According to r²SCAN, Al2B2HN2O10PSi2 in P1 has an energy above competing phases of 30 meV/atom.

At the r²SCAN level, C4N2ScTi5 in P-3m1 shows an energy above competing phases of 4 meV/atom and a states at Fermi level of 0.15 per eV per atom.

According to r²SCAN, N18NbTaV16 in P-6m2 has an energy above competing phases of 25 meV/atom.

According to r²SCAN, S3SbSc in Pnma has an energy above competing phases of 1 meV/atom.

According to r²SCAN, AgO3Pa in R-3c has an energy above competing phases of 10 meV/atom.

According to r²SCAN, CuSbTe in I41md has an energy above competing phases of 103 meV/atom and a states at Fermi level of 0.25 per eV per atom.

According to r2SCANh, Ir15La16O48Tl in P-1 (remark: with spin-orbit coupling) has an energy above competing phases of 52 meV/atom.

According to r²SCAN, ScCo7Ga16 in C2/m has an energy above competing phases of 97 meV/atom and a states at Fermi level of 0.31 per eV per atom.

According to r2SCAN+U, Fe2O5Y in P2_1/c has an energy above competing phases of 30 meV/atom.

At the r²SCAN level, BNa2Pt2 in P4/mbm shows an energy above competing phases of -68 meV/atom and a states at Fermi level of 0.15 per eV per atom.

At the r²SCAN level, Ca2Hf6LaN9 in P-31m shows an energy above competing phases of 26 meV/atom and a states at Fermi level of 0.22 per eV per atom.

According to r²SCAN, AuCsCu4P2Pd in P4/mmm has an energy above competing phases of 26 meV/atom.